Calculated properties

r2SCAN with HSE06 band edges gives In at the C position (In_C) in 4H-silicon carbide (2b site, 4 Si neighbours, mean distance 1.88 Å, μi = μi(elemental phase)) (remark: not converged with the cell's size; not checked against measurements) a formation energy with Fermi level in mid gap of 9.69 eV and a most stable charge with Fermi level in mid gap of 1 e.
r2SCAN+rVV10 predicts that the reaction Hf(OtBu)4 → C16H35HfO4* + H* (by C-H scission; Hf(OtBu)4 = tetrakis(tert-butoxo)hafnium) at a full inhibitor layer of 3-hexyne (bound by hexyne → C6H9* + ½ H2; 3.2 per nm²) on bare Ru(0001) surface (1.57 nm² supercell) (remark: an unconfirmed saddle; the inhibitors move aside, over an unknown barrier) has a reacting C-H distance at the transition state of 1.72 Å, a reacting H-Ru distance at the transition state of 2.48 Å and a reacting C-Ru distance at the transition state of 2.36 Å.
LAK on r2SCAN geometries predicts that an O atom (bonded to 1 In and 2 Ga; 2.71 Å from the defect) at an O vacancy (charge 0; the missing O was bonded to 1 In, 1 Ga and 1 Zn; nearest metals Zn at 1.6 Å, Ga at 1.8 Å, In at 2.5 Å, Zn at 2.6 Å and In at 3.1 Å) in amorphous InGaZnO4 of low density (5.24 g/cm³) (remark: such values missed their lab check; a learned potential made the glass) has a quadrupole coupling C_Q of ¹⁷O of 5.15 MHz.
B2GP-PLYP-D3(BJ)//ωB97X-D3(BJ) gives F atom elimination from CrOF3 upon gas-phase electron capture to leave the CrOF2⁻ anion (remark: not checked against measurements; the double hybrid and the other functionals disagree; spin-contaminated) a thermochemical threshold energy at 0 K of 0.33 eV.
PBE0-D3(BJ)//ωB97X-D3(BJ) predicts that the dissociative (e,2e) ionization of gas-phase YH2(OH) to OH⁺ and neutral YH2 (remark: not checked against measurements) has a thermochemical threshold energy at 0 K of 18.39 eV.
transition-state theory on ωB97M-V//r2SCAN+rVV10 gives tetrakis(dimethylamido)hafnium adsorbed on hydroxylated monoclinic HfO2(-111), with 2.3 terminal OH and 2.3 bridging OH per nm² (1.31 nm² cell) (remark: not checked against measurements) a Arrhenius activation energy of molecular desorption (250 °C) of 3.16 eV, a log10 of the rate constant of molecular desorption in s⁻¹ (150 °C) of -12.4, a log10 of the rate constant of molecular desorption in s⁻¹ (250 °C) of -5.2, a log10 of the rate constant of molecular desorption in s⁻¹ (350 °C) of -0.3 and a log10 of the rate constant of molecular desorption in s⁻¹ (450 °C) of 3.2.
r2SCAN+rVV10 predicts that a surface O atom (bonded to 3 La, and to Mo of the adsorbate; 0.7 Å below the adsorbate-free surface's top heavy atom) beside the adsorbed product of the step O-H* + MoO2Cl2 → O-MoO2Cl* + HCl on hydroxylated (0001) surface of hexagonal La2O3 with 10.0 OH groups per nm² (0.83 nm⁻² coverage) (remark: one of several forms of this termination; the surface is metastable, as it has a lower form; the product may have lower forms) has a shortest bond length O-La of 2.54 Å, a longest bond length O-La of 2.92 Å and a bond length O-Mo (to the adsorbate) of 1.82 Å.
HSE gives monoclinic (P21/c) ZrO2 with La on 3.12% of the cation sites and Ta on 3.12% of the cation sites (stress-free, one quasi-random Zr30LaTaO64 cell) (remark: not checked against measurements) a shortest edge of the pseudocubic cell of 5.167 Å, a middle edge of the pseudocubic cell of 5.207 Å and a longest edge of the pseudocubic cell of 5.340 Å.
rev-vdW-DF2 gives atomic Cl adsorbed on Si-terminated tetragonal MoSi2(112) precovered with 4.8 Cl per nm² (1.24 nm² cell) (remark: the surface itself rearranges; the layer rearranges into a higher form than its reference, and a lower one may exist) a net Bader charge on the adsorbate of -0.72 e, a work function change on adsorption of -0.16 eV and a highest harmonic wavenumber of the adsorbate of 324 cm-1.
r2SCAN + T-matrix and Boltzmann transport predicts that Mn at the Ga position (Mn_Ga) in zinc-blende gallium(III) arsenide [F-43m, no. 216] (within the relaxation time approximation at 300 K, 1 × 10^20 defects per cm^3, each with charge -1 and 5 unpaired electrons, no scattering by free carriers) (remark: this method missed its lab check on dopants that give free carriers; the defect's scattering is probably a little low; leaves out scattering by the defect's spin or reorientation) has a phonon frequency (below which 50% of the heat is carried) of 1.6 THz and a phonon mean free path (below which 50% of the heat is carried) of 160 nm.
rev-vdW-DF2//r2SCAN+rVV10 gives the reaction O-H* + Ti(NMe2)4 → O-Ti(NMe2)3* + HNMe2 (Ti(NMe2)4 = tetrakis(dimethylamido)titanium) on amorphous Al2O3 surface with an OH density of 7.2 nm⁻² (1.11 nm² supercell) (remark: not checked against measurements; one patch of a glass that a learned potential made; other bonds change too; the slab has a lower form) a reaction energy (from the separated reactants to the separated products) of -1.76 eV.
rev-vdW-DF2//r2SCAN+rVV10 predicts that the reaction H* + H* → H2(g) (recombinative desorption) at neighbouring atoms of two dimers in one row (Si-H and Si-H) on hydrogen-terminated Si(001)-2×1 surface with one gallium atom just beneath the reaction site (2.36 nm² surface cell) (remark: not checked against measurements) has a reaction energy (to the separated products) of 1.46 eV, a reaction energy (to the adsorbed products, before desorption) of 1.40 eV and a desorption energy of the gaseous product of 0.06 eV.